DFT results

Task: estimate the DFT (PBEsol) result for Li3SbO4 (space group I4/mmm) (+2.4% biaxial strain in the (001) plane) (remark: without LO-TO splitting).
Answer: highest Γ-point phonon frequency 712 cm⁻¹